Calculated properties

- the gas-phase dissociative ionization e⁻ + GaH2(NMe2) → GaH2 + NMe2⁺ (rearranged) + 2 e⁻: CCSD(T)//ωB97X-D3(BJ) (remark: not checked against measurements) thermochemical reaction threshold ΔE(0 K) 9.30 eV
- monoclinic HfO2 in P21/c, W on Hf's site next to Y on Hf's site, charge +1, atom: O with 1 W at 1.86 Å, 1 Hf at 2.20 Å and 1 Y at 2.37 Å, 1.9 Å from the defect: HSE06 ΔSCF on r2SCAN geometries (remark: such values missed their lab check) O 1s binding energy shift with respect to the corresponding site in the pristine bulk 0.88 eV, O 1s core-level binding energy shift relative to the average over O sites in the perfect crystal 0.62 eV